{"compound": "anatase TiO2", "system": "Co at an interstitial site", "method": "DD-RSH-CAM", "nearest-neighbor Co-O distance (charge state +5) [angstrom]": 1.77, "nearest-neighbor Co-O distance (charge state +4) [angstrom]": 1.81, "nearest-neighbor Co-O distance (charge state +3) [angstrom]": 1.84, "nearest-neighbor Co-O distance (charge state +2) [angstrom]": 1.94, "nearest-neighbor Co-O distance (charge state +1) [angstrom]": 1.95}
{"compound": "monoclinic ZrO2", "space_group": "P21/c, #14", "system": "Co incorporated on the Zr sublattice", "method": "r²SCAN", "nearest-neighbor Co-O distance (charge state +3) [angstrom]": 1.68, "distance of the Co atom from the lattice site, charge +3 [angstrom]": 0.63, "nearest-neighbor Co-O distance (charge state +2) [angstrom]": 1.80, "distance of the Co atom from the lattice site, charge +2 [angstrom]": 0.44, "nearest-neighbor Co-O distance (charge state -3) [angstrom]": 1.99, "distance of the Co atom from the lattice site, charge -3 [angstrom]": 0.39}